DFT results

Formula	Symmetry	Method	Result
CdAu$_{2}$O$_{4}$	I4$_{1}$/a, tetragonal	HSE06 hybrid DFT	calculated E$_{g}$ 2.97 eV
Mg$_{2}$PtGe	P2$_{1}$/m, monoclinic	r2SCAN meta-GGA	atomic volume 17.9 A^3/atom
CrPd$_{12}$In$_{3}$	P4/mmm, tetragonal	r2SCAN meta-GGA	average Bader volume per Cr atom 10.8 Å³; average Bader volume per Pd atom 16.3 Å³; average Bader volume per In atom 14.5 Å³
Zr$_{3}$Zn$_{2}$Ga	Cmmm, orthorhombic	r2SCAN meta-GGA	absorption cross section per unit volume of a small sphere in water from 400 to 700 nm 14 μm²/μm³; absorption cross section per unit volume of a small sphere in water from 700 to 1350 nm 5.7 μm²/μm³
TbZn$_{2}$PN$_{4}$	I$\bar{4}$2m, tetragonal	r2SCAN meta-GGA	zz component of the Zn electric-field-gradient tensor in its principal axis system 7.97 ×10²¹ V/m²; asymmetry parameter of the electric field gradient at Zn 0.00; magnitude of C$_{Q}$(Zn) 23.5 MHz; highest nuclear quadrupole resonance frequency of zinc 7.05 MHz; zz component of the P electric-field-gradient tensor in its principal axis system 0.95 ×10²¹ V/m²; asymmetry parameter of the electric field gradient at P 0.00
Mg$_{6}$Pd$_{2}$Cu	P$\bar{3}$m1, trigonal	r2SCAN meta-GGA	L* 85; redness (a*) -2; CIE b* 0.00; C* (CIELAB color) 2
IrPSe	Pbca, orthorhombic	r2SCAN meta-GGA	B$_{0}$ 172 GPa
CoNi	P4/nmm, tetragonal	r2SCAN meta-GGA	average Bader volume per Co atom 10.5 Å³; average Bader volume per Ni atom 10.8 Å³